Computed values

We ran mBEEF on the (11-20) surface of MgPbSe2 (R3m) (10.0 Å film) and found that its electron affinity (EA) is 3.1 eV.

When Rb2Hg4ScAlTe8 (P222) is calculated with MACE-MPA-0 (machine-learned potential), the bulk modulus B is 12 GPa.

We ran HSE06 on a (110) film of TiNbMnRu (about 9 Å thick, with Ni for the outermost Mn) and found that its work function Φ is 4.5 eV.

When a 2D sheet of SbSeO (C2) (2L) is calculated with HSE06+D3(BJ), the computed direct band gap is 2.299 eV.

We ran N12 on the (010) surface of PbCd3S4 (Cm) (10.5 Å slab) (remark: doubtful: it includes the strain energy of another functional's geometry) and found that its surface formation energy is 0.2 J m⁻².

We ran revPBE0 on Hf on the Ti site (Hf_Ti) in K2TiS3 (C2/c) (on 1 of 4 sublattice sites) and found that its computed max. energy gap near EF is 3.051 eV and its computed electronic gap between occupied and empty levels is 3.051 eV.

We ran PBEsol on Rb2TiCl4Br2 (I4/mmm) and found that its average volume per atom is 29 Å³/atom.

We ran HSE03 on a 2D sheet of CdI2 (P-3m1) (3L) and found that its electron affinity (EA) is 3.7 eV.

When a neutral Sn antisite on the Si site (Sn_Si) in Zr5Sn3Si (P6_3/mcm) (pure-element reservoirs, 36-atom supercell) is calculated with HSE06 (remark: doubtful: it includes the strain energy of another functional's geometry), the energy of formation is 1.3 eV.

We ran PBEsol on the (010) surface of YScFe2CGe2 (Cm) (7.7 Å slab) and found that its average nearest-neighbor distance is 2.091 Å, its film thickness t from the outermost nuclear positions is 6.166 Å and its minimum interatomic distance is 1.730 Å.

We ran N12-SX on a (11-20)-oriented slab of Ba2AuCu (about 9 Å thick, with platinum in place of the outermost gold) and found that its computed E_gap is 0.0 eV.

We ran PET-MAD-S 1.6 (machine-learned potential) on Ga on the Hg site (Ga_Hg) (site 1 of 3) in Cd3Hg3S5Se (P1) (on 1 of 9 sublattice sites) and found that its energy of substitution is -1.4 eV.